Computed values

Formula, Space group, System, Method, Remark, Result
wurtzite GaP, P63mc, +1.5% shear strain between [1-100] and [0001], HSE06 hybrid DFT, -, mean distance to the nearest neighbour 2.358 Å; shortest distance from Ga to its first shell of neighbours 2.357 Å; longest distance from Ga to its first shell of neighbours 2.372 Å
Co4PtFe4, "I4/mmm, #139", -, GGA-PBEsol, -, magnetic moment 1.88 μB/atom
PbCd3S3Se, R3m, -, N12, -, calculated smallest direct gap 1.105 eV
MoTiS2Se2, "P-6m2, #187", -, MACE-MPA-0 (machine-learned potential), doubtful: it includes the strain energy of another functional's geometry, formation energy -0.89 eV/atom
BaF2, P4/nmm, -1% uniaxial strain along [110], GGA-PBEsol, -, "energy relative to the unstrained cell 0.227 meV/atom; uniaxial stress, positive in tension -0.418 GPa"
Co3Al2, R-3m, -0.8% uniaxial strain along [0001], r2SCAN meta-GGA, -, mean transverse strain 0.093 %
C10H16N2O2, "P-1, #2", -, GW (G0W0 from PBEsol), -, calculated band gap 5.32 eV
TiNiSi4, "F222, #22", -, HSEsol+SOC, -, density of states within about 0.2 eV of the Fermi level 0.370 states/eV per atom